Simulation summary

formula; case; method; Sr–O_carboxyl bond distance [Å]; minimum Sr–O(H2O) bond distance [Å]; maximum Sr–O(water) bond length [Å]
aqueous [Sr(C3H2O4)(H2O)7] complex; "square antiprismatic, singlet, ligand bound by 1 carboxyl O; ligand, in any protonation state: malonate"; B3LYP-D4/C-PCM with no outer waters; 2.547; 2.625; 2.663